First-principles data

crystal & symmetry & system & theory & remark & result \\
\hline
Si-O bond breaking by HF$_2$⁻(aq) in SiO$_2$ modeled as a Si(OSiH$_3$)$_3$-OSiH$_3$ cluster & - & microsolvated by 3 extra waters, 1 mol/L etchant, associative route & ωB97M-V/C-PCM//B3LYP-D4 & this method missed its lab check & Gibbs energy of the reactant complex relative to the separated reactants (25 °C) 42.1 kJ/mol; Gibbs energy of the first transition state relative to the separated reactants (Si-F forms, 25 °C) 59.4 kJ/mol; Gibbs energy of the first intermediate relative to the separated reactants (adduct, 25 °C) 39.3 kJ/mol; Gibbs energy of the second intermediate relative to the separated reactants (adduct, 25 °C) 48.2 kJ/mol; Gibbs energy of the third transition state relative to the separated reactants (Si-O breaks, 25 °C) 64.4 kJ/mol; Gibbs energy of the product complex relative to the separated reactants (25 °C) 21.1 kJ/mol \\
bare C54-TiSi2(001) & - & etch step XeF2(g) → 2 F (each on 1 Ti) + Xe (on 1 Ti) (XeF2 breaking its Xe-F bond), 1.57 nm² supercell & r2SCAN+rVV10 & not checked against measurements; the surface is metastable, as it has a lower form & reaction energy (from the separated reactants to the product) -8.53 eV \\
Ru & P63/mmc & interstitial Cl & r2SCAN + defect scattering theory & - & residual resistivity in the dilute limit (averaged over directions) 9.03 μΩ cm per at.%; residual resistivity in the dilute limit (along a) 9.79 μΩ cm per at.%; residual resistivity in the dilute limit (along c) 7.52 μΩ cm per at.% \\
CdS & P63mc & I2 stacking fault on (0001), under 3% compressive strain along the plane's normal, counting the work against that constant stress & LDA on r2SCAN geometries & not checked against measurements & fault energy 5.8 mJ/m² \\
non-crystalline Ga-Zn oxide of metal composition Ga:Zn = 1:5 & - & Zn atom (bonded to 4 O; 3.75 Å from the defect) at interstitial H (charge -1; as a hydroxyl; nearest metals Zn at 2.4 Å, Zn at 2.4 Å, Zn at 2.6 Å, Zn at 2.6 Å and Zn at 3.3 Å) & LAK on r2SCAN geometries & such values missed their lab check; a learned potential made the glass; it may ionize in a larger cell; metals trap two of the electrons, and in HSE06 such forms are almost never as stable as charge +1; includes a lasting rearrangement of the glass & quadrupole coupling C_Q of ⁶⁷Zn 18.1 MHz \\
two-atom system of uncharged Be and Pb in free space & - & lowest-energy electronic state found & scalar-relativistic r2SCAN & - & highest occupied orbital energy (0.15 Å apart) -7.32 eV; highest occupied orbital energy (0.2 Å apart) -7.28 eV; highest occupied orbital energy (0.25 Å apart) -7.19 eV; highest occupied orbital energy (0.3 Å apart) -6.91 eV; highest occupied orbital energy (0.35 Å apart) -6.65 eV; highest occupied orbital energy (0.4 Å apart) -6.52 eV \\
gaseous Cu(CO)3 & - & name: tricarbonylcopper & B2GP-PLYP-D3(BJ)//ωB97X-D3(BJ) & not checked against measurements & vertical ionization energy 6.12 eV; adiabatic ionization energy 6.11 eV; vertical electron affinity 0.86 eV; adiabatic electron affinity 1.08 eV; anion vertical detachment energy 1.08 eV \\
a-Si$_3$N$_4$ slab terminated by NH$_2$ (4.3 nm⁻²) and NH (4.3 nm⁻²) & - & reaction [C2F3O2]* + HfCl4 → Cl* + [C2F3O2]HfCl3 at a full inhibitor layer of CF3COOH (bound by CF3COOH + NH2* → C2O2F3* + NH3; 3.4 per nm²), at a gas pressure of 10 Pa, in a 1.16 nm² simulation cell & transition-state theory on ωB97M-V//r2SCAN+rVV10 & not checked against measurements; its edge-sharing tetrahedra may be unusually reactive; one patch of a glass that a learned potential made; the slab has a lower form; with estimated vibrations & log10 of the rate constant of the reaction from the adsorbed state in s⁻¹ (250 °C) -6.9 \\
C$_2$H$_4$NO$_2$⁻ binding to [Al(H$_2$O)$_6$]³⁺ in water to give [Al(C$_2$H$_4$NO$_2$)(H$_2$O)$_4$]²⁺ with release of 2 H$_2$O & - & ligand, in any protonation state: acetohydroxamate & ωB97M-V/SMD//B3LYP-D4 with no outer waters & this method missed its lab check; the method's mean absolute error on like measurements is 8.1 log units & log10 of the binding constant at 25 °C 26.2; standard Gibbs energy of reaction at 25 °C -149.8 kJ/mol \\
P42/nmc-phase Hf$_{0.5}$Zr$_{0.5}$O$_2$ whose cation sites are 12.5% Ga and whose O sites are 3.12% vacant, the vacancies compensating the dopant & - & in-plane cell vectors of the polar phase's (001) plane scaled by +2% biaxial strain, own orientation of lowest energy, one special quasi-random Hf$_{14}$Zr$_{14}$Ga$_4$O$_{62}$ cell & DFT (PBEsol) & not checked against measurements; the tetragonal cell is distorted, and is tetragonal only on average & shortest edge of the pseudocubic cell 5.010 Å; middle edge of the pseudocubic cell 5.114 Å; longest edge of the pseudocubic cell 5.349 Å \\
wet-etch step in which HF in water breaks the Si-O bond of the SiO$_2$ cluster model SiF$_3$-OSi(OH)F$_2$ & - & microsolvated by 3 extra waters, 1 mol/L etchant, associative route & ωB97M-V/C-PCM//B3LYP-D4 & this method missed its lab check & Gibbs energy barrier at 25 °C (largest rise from the reactants or any minimum reached first) 29.8 kJ/mol; log10 of the Eyring rate per bond in s⁻¹ (25 °C, 1 mol/L of etchant) 7.6 \\
gaseous SnH3Br & - & name: bromotrihydridotin & ωB97X-D3(BJ) & - & Sn-H distance (center to ligand) 1.694 Å; Sn-Br distance 2.464 Å; smallest Br-Sn-H angle 106 degrees; largest Br-Sn-H angle 107 degrees; H-Sn-H angle 112 degrees \\
OH-containing amorphous SiO$_2$ (OH/Si molar ratio 1/6, cell composition Si$_{36}$O$_{75}$H$_6$) & - & one NH3 molecule, most stable site in a single supercell, center 2.26 Å from the nearest unperturbed host atom, shortest guest–host distance d(N–H) = 1.55 Å, static & r2SCAN+rVV10 & the glass is a bond-switching model & harmonic wavenumber of the guest with the glass held still (highest mode) 3580 cm-1; harmonic wavenumber of the guest with the glass held still (2nd highest mode) 3540 cm-1; harmonic wavenumber of the guest with the glass held still (3rd highest mode) 3430 cm-1; harmonic wavenumber of the guest with the glass held still (4th highest mode) 1640 cm-1; harmonic wavenumber of the guest with the glass held still (5th highest mode) 1610 cm-1; harmonic wavenumber of the guest with the glass held still (6th highest mode) 1120 cm-1 \\
the reaction CH3N(CH2)NH2* → CH3N(CH)NH2* + H* on W(110) & - & - & rev-vdW-DF2 & - & C-H distance in the transition state (breaking bond) 1.62 Å; magnitude of the transition state's imaginary frequency (rigid slab) 960 cm-1; net Bader charge on the adsorbate in the transition state -0.73 e; zero-point correction to the forward barrier -0.15 eV \\
vacuum-separated ZrO$_2$ (010) slab containing 2 cation planes and constructed from the non-centrosymmetric orthorhombic structure (space group Pca2_1) & - & polar axis: c, surface substitution: one O by 2 F, substitutions per face: 2, cell area: 27 Å² & PBEsol on r2SCAN+rVV10 geometries & not checked against measurements; the film left that phase as it relaxed, and what it became depends on the search & excess energy per surface area (mean of both faces, relative to the crystal and free HF and H2O at 0 K) -1.333 J/m²; energy relative to the bulk monoclinic (P21/c) phase and free HF and H2O at 0 K -1063.0 meV per cation; magnitude of the difference between its faces' vacuum levels 0.00 eV \\
the gas-phase dissociation RuOF3 → RuF3 + O & - & - & B2GP-PLYP-D3(BJ)//ωB97X-D3(BJ) & not checked against measurements & bond dissociation energy at 0 K 4.26 eV \\
ScSi & Cmcm, orthorhombic & silicon monovacancy & DFT (r2SCAN) & not checked against measurements & migration volume (along c) -1.3 Å³; Vineyard attempt frequency (along c) 21 THz; magnitude of the saddle's imaginary frequency (along c) 3.9 THz \\
rutile TiO$_2$ & - & (001) epi film at 50% of full lattice-matching strain to WO$_2$, sp. gr. I$\bar{4}$, ideal rutile coordinates with a ≤ b & PBEsol on r2SCAN+rVV10 geometries & not checked against measurements & mean Born effective charge of Ti along a 5.47 e; mean Born effective charge of Ti along b 5.47 e; mean Born effective charge of Ti along c 7.47 e; mean Born effective charge of O along a -2.73 e; mean Born effective charge of O along b -2.73 e; mean Born effective charge of O along c -3.74 e \\
a free-standing (111) film of 5 cation layers cut from monoclinic (P21/c) HfO2 & - & with 3 HCl taken up on each face per 49 Å² cell & one-shot HSE06 on r2SCAN+rVV10 orbitals and geometries & not checked against measurements; sensitive to the arrangement of H; the k-mesh can miss a band edge & ionisation energy (face with the higher vacuum level) 8.21 eV; ionisation energy (face with the lower vacuum level) 8.15 eV; electron affinity (face with the higher vacuum level) 3.05 eV; electron affinity (face with the lower vacuum level) 2.99 eV; computed band gap (counting any surface states) 5.16 eV \\
nitrided SiO2 on Si0.75Ge0.25(110) strained to Si & - & Ge atom (bonded to 4 Si at 2.38 to 2.40 Å; 8.6 Å into the Si0.75Ge0.25 from the interface) in a stack & PBEsol ΔSCF on HSE06 geometries & atoms' shifts narrowly missed their lab check; one small model of the interface & core-level Ge 2p binding-energy shift (relative to the mean line inside the Si0.75Ge0.25) 0.00 eV; initial-state part of the Ge 2p shift (relative to the mean line inside the Si0.75Ge0.25) 0.00 eV; final-state (screening) part of the Ge 2p shift (relative to the mean line inside the Si0.75Ge0.25) 0.00 eV \\
Rh on Nb's site in amorphous NbN & - & mean over sites & DFT (r2SCAN) & not checked against measurements; a learned potential made the glass; sites were chosen for an easy hop of the host's atom & binding energy to a neighbouring Nb vacancy (positive if they attract) -0.16 eV \\
gas-phase reaction GaEt → GaH + C2H4 & - & - & transition-state theory on ωB97M-V//PBE0-D3(BJ) & not checked against measurements; the saddle lies below the separated products & log10 of the high-pressure rate constant in s⁻¹ (200 °C) 1.4; log10 of the high-pressure rate constant in s⁻¹ (300 °C) 3.4; log10 of the high-pressure rate constant in s⁻¹ (400 °C) 4.9 \\
amorphous Al2O3 with 7.2 OH per nm² & - & inhibitor layer of 2,2,6,6-tetramethyl-3,5-heptanedione (enol) (bound by Hthd + OH* → C11H19O2* + H2O), 1.11 nm² cell & ωB97M-V//r2SCAN+rVV10 & r2SCAN+rVV10 missed its lab check on layers' densities and losses; one patch of a glass that a learned potential made; the slab has a lower form & saturation coverage (until sites run out or further molecules gain over 1.0 eV less than the first) 1.8 molecules per nm² \\
H/Si(001)-(2×1) with ε∥ = +3.0% & - & reaction H* + H* → H2(g) (recombinative desorption) at neighbouring atoms of two dimers in one row (Si-H and Si-H), 2.51 nm² supercell & r2SCAN+rVV10 & - & zero-point correction to the activation barrier -0.11 eV; zero-point correction to the reaction energy (to the separated products) -0.16 eV \\